transition-state theory on rev-vdW-DF2//r2SCAN+rVV10 run on α-cristobalite SiO2(101) with a single-silanol surface concentration of 4.9 × 10¹⁴ cm⁻², reaction O-GaEt2* + N2O → O-GaEt(OEt)* + N2 (oxidant's insertion; following O-H* + GaEt3 → O-GaEt2* + C2H6; the grafted Ga is bonded to one O and one OH of the surface), 1.63 nm² cell (remark: not checked against measurements) finished: log10 of the rate constant of crossing the barrier in s⁻¹ (from the adsorbed state, 300 °C) = -1.4, log10 of the rate constant of crossing the barrier in s⁻¹ (from the adsorbed state, 400 °C) = 0.8